DFT results

* Nb4CAs2 (Pbam): DFT (r2SCAN) distance between the nearest niobium and carbon atoms 2.15 Å, distance between the nearest niobium and arsenic atoms 2.62 Å
* ordered HfIn₀.₅Al₀.₅ (No. 123): DFT (r2SCAN) reflectance (λ = 450 nm) 48 %, reflectance (λ = 550 nm) 47 %, reflectance (λ = 633 nm) 49 %, reflectance (λ = 650 nm) 50 %